Calculated properties

Q: What does HSE06 give for the neutral H(i) defect in BaZrGeO5 (C2/c) (supercell of 32 atoms)?
A: The calculated maximum gap around the Fermi energy is 5.263 eV and the calculated E_LUMO − E_HOMO is 0.000 eV.